First-principles data

[r2SCAN+rVV10] SnHfO3 (R-3) (remark: doubtful: two programs disagree under rev-vdW-DF2): length of lattice vector c = 20.29 Å